Simulation summary

amorphous SiO2 with 4.1 OH/nm², reaction [C4H9O3P]H* + HfCp2Me2 → [C4H9O3P]Hf(C5H5)2Me* + CH4 (HfCp2Me2 = bis(cyclopentadienyl)dimethylhafnium) at a full inhibitor layer of butylphosphonic acid (bound by BuPO3H2 + OH* → PC4H10O3* + H2O; 3.4 per nm²), 1.45 nm² cell, gas at 10 Pa / transition-state theory on rev-vdW-DF2//r²SCAN+rVV10 (remark: not checked against measurements; one patch of a glass that a learned potential made; the slab has a lower form; with estimated vibrations) / log10 of the site-normalised net rate (s⁻¹) at 150 °C, parallel reactions not considered: -1.0 / log10 of the site-normalised net rate (s⁻¹) at 250 °C, parallel reactions not considered: -1.1 / log10 of the site-normalised net rate (s⁻¹) at 350 °C, parallel reactions not considered: -1.2